Computed values

## Pb2ZrSnO6 (space group P4mm)
PBE results
electron effective mass: 0.42 m0

## Mg2BiNbN4 (space group I-4m2)
PBEsol results
DOS at EF: 0.147 states/eV per atom

## ordered AlP0.375As0.625 (space group Amm2)
HSE06@PBE results
calculated Eg: 2.04 eV

## GaScAl2O6 (space group R3)
GLLB-SC results
calculated minimum vertical band gap: 7.318 eV

## LuGa2AlO6 (space group R3)
PBEsol results
static dielectric constant: 14.6

## Nb2CoInS2 (space group Pm)
PBE results
DOS within ~0.2 eV of EF: 0.530 states/eV per atom

## chalcopyrite-type ZnGeP2
PBE results
calculated minimum vertical band gap: 1.175 eV
expt.: smallest direct gap 2.37 eV (chalcopyrite, 298 K)

## FeAsCl (space group Pmn21)
PBEsol results
maximum first-shell bond length around chlorine: 2.402 Å